Calculated properties

1. N (P6_3/mmc), at 1 GPa: rev-vdW-DF2 mean electron mass 1.52 m_e
2. RbFeO6I (P312), at 5 GPa: HSE06 volume 14.3 Å³/atom
3. GeCl3 (R-3), at 1 GPa: PBEsol0 theoretical band gap 5.57 eV
4. ordered TaW0.8Mo0.2 (P4/mmm), -1.5% uniaxial strain along [110]: r²SCAN density of states within about 0.2 eV of the Fermi level 0.668 states/eV per atom, energy relative to the unstrained cell 2.138 meV/atom, uniaxial stress, positive in tension -2.916 GPa
5. MnBSbO (Pmc2_1): HSE06 theoretical band gap 0.00 eV
6. Cs6OTe2 (P-3m1), at 0.5 GPa: mTASK median energy of the optical transitions 8.257 eV
7. C10H7N3 (P-1): optB88-vdW (remark: doubtful: it includes the strain energy of another functional's geometry) energy of formation 0.05 eV/atom
8. Cd2Hg5S4Se3 (R3m): r²SCAN density 6.889 g/cm³, mean distance to the nearest neighbour 2.593 Å, lattice constant a 4.264 Å, lattice constant c 73.14 Å, mean distance from the Hg site to its 4 nearest neighbours 2.610 Å